When TiMo3S4Te4 (P3m1, #156) (uniaxial [11-20] strain of -0.5%) is calculated with r2SCAN+D3(BJ) (remark: without LO-TO splitting), the highest optical phonon frequency at Γ is 433 cm-1.

We ran hybrid DFT (HSE06) on ScRh3B2 (P6/mmm, #191) (applied [0001]–[1-100] shear of +1.5%) and found that its lowest optical phonon frequency at Γ (imaginary shown as negative) is -26.86 cm-1.

We ran DFT (r2SCAN) on ordered Cd0.25Zn0.75Te (R3m, #160) and found that its average volume per atom is 30 Å³ per atom.

When Cu2Ga3 (P-3m1, #164) is calculated with optB88-vdW, the average volume per atom is 16 Å³ per atom.